Calculated properties

According to r²SCAN+U, Na2FeH2P2O6 (#62) has a mean Bader basin volume (Na) of 8.8 Å³, a mean Bader basin volume (Fe) of 9.5 Å³, a mean Bader basin volume (H) of 10.0 Å³, a mean Bader basin volume (P) of 3.6 Å³ and a mean Bader basin volume (O) of 16.2 Å³.